Within r2SCAN+D3(BJ), a substitutional Se impurity at the S site (site 3 of 3) in trigonal Zr$_2$SnS$_6$ (space group No. 164) (1/24 substitution) is found to have a substitution energy of 0.48 eV.

Within HSE06 hybrid DFT, a substitutional B impurity at the P site (site 4 of 4) in beta-ZnP$_2$ (space group No. 14) (1/16 substitution) (remark: doubtful: it includes the strain energy of another functional's geometry) is found to have a substitution energy of 2.89 eV.

A substitutional Sb impurity at the Si site in hexagonal SrRh$_6$Ge$_3$Si (space group No. 187) (1/6 substitution) was studied in DFT (PBEsol), where its substitution energy equals 1.68 eV.

Within DFT (PBEsol), a substitutional Al impurity at the Ni site (site 1 of 3) in rhombohedral Mg$_3$Ni$_5$O$_8$ (space group No. 166) (1/10 substitution) (remark: not the ground state; doubtful: the cells may be in different spin or electronic states, so their differences needn't come from the stated change) is found to have a substitution energy of -3.73 eV.

Within PET-OMat-S (machine-learned potential), a substitutional Ba impurity at the Ca site (4-fold site) in orthorhombic Ca$_4$PdN$_2$ (space group No. 63) (1/16 substitution) is found to have a substitution energy of 0.81 eV.

Within r2SCAN meta-GGA, a substitutional C impurity at the As site in tetragonal In$_4$P$_2$AsSb (space group No. 82) (1/5 substitution) is found to have a substitution energy of 3.50 eV.

A substitutional Lu impurity at the Ho site in trigonal Ho$_2$CN$_2$O$_2$ (space group No. 164) (1/8 substitution) was studied in MACE-MPA-0 (machine-learned potential), where its substitution energy equals -0.20 eV.

A substitutional Li impurity at the Zn site in hexagonal KZnSb (space group No. 187) (1/8 substitution) was studied in DFT (PBEsol), where its substitution energy equals -0.04 eV.

Within HSE06 hybrid DFT, a substitutional Se impurity at the P site in trigonal BaSrPd$_2$P$_2$ (space group No. 164) (1/8 substitution) (remark: doubtful) is found to have a substitution energy of -1.06 eV.

Within r2SCAN meta-GGA, a substitutional C impurity at the O site in cubic Ba$_2$ScIrO$_6$ (space group No. 225) (1/18 substitution) is found to have a substitution energy of 5.13 eV.

Ga substituting for Si (site 2 of 5) in SnSi5 (space group Cmc21) (1 in 30) was studied in DFT-LDA (remark: doubtful: it includes the strain energy of another functional's geometry), where its substitution energy equals 0.09 eV.

A substitutional Al impurity at the Zn site (11-fold site) in orthorhombic Ir$_2$AuZn$_4$ (space group No. 65) (1/16 substitution) was studied in DFT (PBEsol), where its substitution energy equals -1.02 eV.